Calculated properties

At the HSE06-D3(BJ)//r²SCAN+rVV10 level, (ethylcyclopentadienyl)(pyrrolyl)ruthenium adsorbed on a full inhibitor layer of acetic acid (bound by AcOH + OH* → C2H3O2* + H2O; 0.7 per nm²) on methylated amorphous SiO2 (a model of SiOCH), with 2.8 Si-CH3 and 1.4 OH per nm² (1.45 nm² cell) (remark: not checked against measurements; one patch of a glass that a learned potential made; the slab may have a lower form) shows an E_ads of the molecule (negative = bound) of -0.76 eV.